We ran rev-vdW-DF2 on Mo((CH3)3CN)2 adsorbed on Si-terminated tetragonal MoSi2(112) and found that its longest C–N bond in the adsorbed species is 1.49 Å.
When (110)-oriented CoAl with Al(N(CH3)2)2Cp adsorbed on its Al/Co-terminated surface is calculated with rev-vdW-DF2 (remark: the program warned about an electronic state), the longest C–N bond in the adsorbed species is 1.48 Å, the max. C-C bond length (adsorbate) is 1.53 Å and the intra-adsorbate Al–C bond length is 2.14 Å.